Calculated properties

| Formula | Space group | Case | Theory | Remark | Result |
|---|---|---|---|---|---|
| RbLiH2Br2Cl2 | C2 | - | WC | - | theoretical band gap 4.5 eV |
| Ti3Mo4 | I4/mmm | +1.6% biaxial strain in the (001) plane | r2SCAN+SOC | - | DOS near EF (about ±0.2 eV) 1.036 states/eV per atom |
| trigonal Tl₂CrF₆ | No. 164 | - | r2SCAN | doubtful: the run may have ended in a false, metastable or unconverged electronic or spin state | volume per atom 15 Å³/atom |
| Sc2GaF9 | P-3m1 | -2.4% uniaxial strain along [0001] | HSE06 | doubtful: two programs disagree under PBEsol | conduction-band effective mass 4.03 m₀ |
| trigonal NbMn₈Co₃ | No. 156 | - | PBEsol | - | DOS near EF (about ±0.4 eV) 1.309 states/eV per atom; spin polarization P close to the Fermi level 5.50 %; VRH shear modulus G 109.5 GPa; E_Hill 288.7 GPa; C11 423.6 GPa; C12 194.7 GPa |
| tetragonal MnAu₉Cu₂ | No. 123 | at 10 GPa | r2SCAN | - | magnetic moment 0.4 Bohr magnetons per atom |
| BaCa3Zn2N2As2 | Pm | - | PBEsol | - | volume per atom 21 Å³/atom |
| monoclinic ScTaS₄ | No. 10 | - | LDA (VWN) | - | DOS near EF (about ±0.2 eV) 0.091 states/eV per atom |
| Na3AsS4 | I-42m | - | PBEsol | - | theoretical band gap 2.1 eV |
| monoclinic ThZrTiO₆ | No. 8 | - | r2SCAN+rVV10 | doubtful | conduction-band effective mass 3.75 m₀ |
| monoclinic La₂Sc₄As₂S | No. 8 | - | BEEF-vdW | doubtful: it includes the strain energy of another functional's geometry | formation energy from the elements -1.0 eV/atom |
| orthorhombic MgHgZn₂Te₄ | No. 40 | - | r2SCAN-L | doubtful: it includes the strain energy of another functional's geometry | energy relative to the I4̄2m ordering 3.511 meV atom⁻¹ |
| orthorhombic Mo₃Co₃Pt₂ | No. 25 | - | PBEsol | - | lattice parameter a 4.736 Å; b lattice parameter 4.831 Å; length of lattice vector c 4.774 Å; mass per unit volume 12.99 g/cc; mean distance to the closest neighbouring atom 2.440 Å |
| monoclinic TaTiW₄ | No. 12 | +1.6% uniaxial strain along [010] | PET-MAD-S 1.6 (machine-learned potential) | - | volume per atom 16 Å³/atom |
| R-phase bismuth ferrite | - | +2% biaxial strain in the (11-20) plane, other dimensions held | r2SCAN | - | conduction-band effective mass 4.40 m₀ |
| BaNi2Ge | P63/mmc | - | SevenNet-l3i5 (machine-learned potential) | without LO-TO splitting | top zone-centre optical mode 238 cm-1 |